First-principles data

r²SCAN+rVV10 run on polar orthorhombic (Pca21) ZrO2 with Sr on 6.25% of the cation sites and Ta on 12.5% of the cation sites, stress-free, one quasi-random Zr26Ta4Sr2O64 cell finished: CN_eff(Ta) = 6.4, mean bond length around Ta = 2.039 Å, CN_eff(Zr) = 6.6, mean bond length around Zr = 2.142 Å, CN_eff(Sr) = 6.9, mean bond length around Sr = 2.398 Å
r²SCAN+rVV10 run on anatase TiO2 with 1 B for Ti and 1 Ta for Ti in 16 formula units, lowest arrangement found, stress-free, space group P1 (remark: not checked against measurements) finished: CN_eff(Ta) = 5.6, maximum atomic displacement of Ta relative to its ideal position = 0.15 Å, mean bond distance around B = 1.379 Å, length of the shortest bond to any boron atom = 1.360 Å, CN_eff(B) = 3, maximum atomic displacement of B relative to its ideal position = 1.12 Å
r²SCAN+rVV10 run on polar Pca2₁ HfO2 with cation-site fractions of 3.12% Mg and 6.25% Ta, zero stress, one Hf29Ta2MgO64 special quasirandom structure (SQS) finished: CN_eff(Ta) = 6.7, mean bond length around Ta = 2.046 Å, CN_eff(Hf) = 6.7, mean bond length around Hf = 2.129 Å, CN_eff(Mg) = 6.3, mean bond length around Mg = 2.157 Å
r²SCAN+rVV10 run on NaTaO3 (perovskite), (111)-oriented film under +2% biaxial strain, space group P21/c (remark: not checked against measurements) finished: CN_eff(Ta) = 6, maximum atomic displacement of Ta relative to its ideal position = 0.00 Å, maximum atomic displacement of O relative to its ideal position = 0.39 Å
r²SCAN+rVV10 run on perovskite KTaO3 with 4 Ta replaced by Nb in a supercell of 8 formula units, one SQS, stress-free, space group Cc (remark: not checked against measurements) finished: CN_eff(Ta) = 5.9, maximum atomic displacement of Ta relative to its ideal position = 0.09 Å, mean bond distance around Nb = 1.977 Å, length of the shortest bond to any niobium atom = 1.893 Å, CN_eff(Nb) = 5.6, maximum atomic displacement of Nb relative to its ideal position = 0.14 Å